{"formula": "barium lutetium oxide (Ba₃Lu₄O₉)", "sg": "R32, No. 155", "xc": "r²SCAN", "lowest optical phonon at the zone centre (negative if imaginary) [cm⁻¹]": 24.45, "mean electronic relative permittivity": 4.023, "long-wavelength refractive index (mean over directions)": 2.006, "birefringence (extraordinary less ordinary index)": 0.043}
{"formula": "Ag₂ZnSiO₄", "sg": "Pc, No. 7", "case": "+1% axial strain in the [001] direction", "xc": "r²SCAN", "lowest optical phonon at the zone centre (negative if imaginary) [cm⁻¹]": 40.74}